Simulation summary

We ran DFT (r2SCAN) on Zr8NiPtAlGa (space group P4) (2 + 2 superlattice) and found that its volume is 20.0 Å³/atom.